Calculated properties

Formula	Space group	Method	net magnetization [μ_B/atom]
PtCaSr2SbTe2	#194	r²SCAN	0.00
Ta4Si5As3	#99	r²SCAN	0.00
C15 Ir2Yb	-	r²SCAN	0.00
ZnLaAsO	#166	r²SCAN+rVV10	0.00